DFT results

According to AM05, Rh₂AgAu₃Zn₆ (I4mm) (remark: doubtful: it includes the strain energy of another functional's geometry) has an excess enthalpy over a mechanical mixture of P4/mmm RhAu₂Zn₃ and P4/mmm RhAg₂Zn₃ of -6.454 meV per atom.